| Crystal | Case | Functional | Remark | Log10 of the net rate per site in s⁻¹, ignoring competing reactions (150 °C) | Log10 of the net rate per site in s⁻¹, ignoring competing reactions (250 °C) | Log10 of the net rate per site in s⁻¹, ignoring competing reactions (350 °C) |
|---|---|---|---|---|---|---|
| OH-terminated amorphous HfO₂ (6.7 OH nm⁻²) | reaction [C3H3N2]H* + HfCl4 → [C3H3N2]HfCl3* + HCl at a full inhibitor layer of imidazole (bound by imidazole + OH* → C3H3N2* + H2O; 3.3 per nm²), surface cell area 1.19 nm², p = 10 Pa | transition-state theory on ωB97M-V//r2SCAN+rVV10 | not checked against measurements; an unconfirmed saddle; one patch of a glass that a learned potential made; with estimated vibrations | -14.5 | -9.2 | -5.7 |